{"compound": "OH-terminated α-cristobalite SiO2(101) with 4.9 single Si-OH groups per nm²", "system": "band of the antisymmetric C-H stretch of CH2 bonded to C and N (one mode per cell) at the reacting site after the step O-H* + Hf(NEt2)4 → O-Hf(NEt2)3* + HNEt2, cell area 1.6 nm²", "method": "PBEsol", "remark": "the product may have lower forms", "mean bond distance of the stretching bonds [angstrom]": 1.106}
{"compound": "β-Si3N4(0001) covered with NH2 (6.0 nm⁻²) and NH (6.0 nm⁻²)", "system": "band of the antisymmetric N-H stretch of NH2 bonded to Mo (mixed with the antisymmetric N-H stretch of weakly hydrogen-bonded NH2 bonded to Si; one mode per cell) at the reacting site after the step N-MoF5* + NH3 → N-MoF4(NH2)* + HF (earlier: MoF6 binds at N-H and loses F as HF; one surface proton had also moved), cell area 1.5 nm²", "method": "r2SCAN+rVV10", "remark": "the product may have lower forms", "mean bond distance of the stretching bonds [angstrom]": 1.011, "longitudinal interatomic force constant (Cartesian IFC) of the bond [eV/Å²]": 42.4}
{"compound": "Ru(0001) (clean)", "system": "band of the symmetric W-C stretch of C bonded to O and W (one mode per cell) at the reacting site before the step W(CO)5* → W(CO)4* + CO* (earlier: W(CO)6 dissociates at its bond to CO), cell area 1.0 nm²", "method": "r2SCAN+rVV10", "mean bond distance of the stretching bonds [angstrom]": 2.028, "longitudinal interatomic force constant (Cartesian IFC) of the bond [eV/Å²]": 9.0, "relative contribution of the named vibration to the band [%]": 66}
{"compound": "Mo(110) (clean)", "system": "band of the antisymmetric Mo-O stretch of OH bonded to three Mo (one mode per cell) at the reacting site after the step H2O → OH* + H* (H2O dissociates at a bond to H), cell area 1.1 nm²", "method": "r2SCAN+rVV10", "remark": "the product may have lower forms", "mean bond distance of the stretching bonds [angstrom]": 2.197, "longitudinal interatomic force constant (Cartesian IFC) of the bond [eV/Å²]": 5.4}